DFT results

Ca2IrGaN (space group P4/mmm); vdW-DF-cx (remark: without LO-TO splitting); highest optical phonon frequency at Γ: 832 cm⁻¹
YAuZn2Ga (space group I-4m2); HSE06; density of states within about 0.2 eV of the Fermi energy: 0.416 states/eV per atom
WMo2S5Te (space group P3m1), +0.5% biaxial strain parallel to (0001); rVV10; volume per atom: 19.8 Å³/atom
Sc2Se (space group P63/mmc); LDA; density of states within about 0.2 eV of the Fermi energy: 1.794 states/eV per atom
Ti3Mo3Ge2Si (space group P-62m); r²SCAN (remark: without LO-TO splitting); highest optical phonon frequency at Γ: 450 cm⁻¹
Pt3ZnGa2 (space group P4/mmm); PET-OMat-S (machine-learned potential) (remark: without LO-TO splitting); highest optical phonon frequency at Γ: 189 cm⁻¹
GaN (space group R3m), using the AlN cell parameters; PBE0+SOC; theoretical band gap Eg: 4.42 eV [expt.: unstrained GaN (hexagonal, P63mc): band gap 3.36 eV (300 K)]
TiAgZnAl (space group F-43m); GGA-PBEsol; elastic tensor component C44: 64.40 GPa; ħω_p (directional average): 3.452 eV; directionally averaged resistivity–mean free path product: 16.21 10⁻¹⁶ Ω m²; Poisson's ratio (Hill): 0.384
infinite-layer SrCuO2 (space group P4/mmm), under uniaxial strain of +2.4% in the [110] direction; MGGAC; density of states within about 0.2 eV of the Fermi energy: 0.183 states/eV per atom; average vF: 6.628 10⁵ m/s
Sn2PbO6 (space group Cm); r²SCAN; mean interatomic distance between lead and its 6 nearest neighbouring atoms: 2.171 Å; mean interatomic distance between tin and its 6 nearest neighbouring atoms: 2.079 Å
MgCd2HgTe4 (space group P3m1); HISS+SOC; theoretical band gap Eg: 1.16 eV
Au2In3Sn (space group P-4m2); GGA-PBEsol; density of states within about 0.2 eV of the Fermi energy: 0.303 states/eV per atom; ħω_p (directional average): 6.113 eV; intraband plasma frequency ωp (E ∥ ab): 6.213 eV; intraband plasma energy for polarisation parallel to the c axis: 5.908 eV; directionally averaged resistivity–mean free path product: 13.79 10⁻¹⁶ Ω m²; ρλ figure of merit for basal-plane transport: 13.36 10⁻¹⁶ Ω m²